{"compound": "the reaction Mo((CH3)3CN)2(N(CH3)2)2* → Mo((CH3)3CN)2(N(CH3)2)* + N(CH3)2* on Mo(110) precovered with 1.1 (CH3)3CN per nm²", "system": "1.75 nm² cell", "method": "harmonic transition-state theory on RPBE//rev-vdW-DF2", "remark": "the barrier may be far too high, as the top wasn't joined to the reactant; no saddle, as the path falls straight to the products; may be too fast, as any rise to the separated fragments isn't counted", "log10 of the reaction probability per collision from the gas (300 °C, if the layer doesn't block it)": -16.8}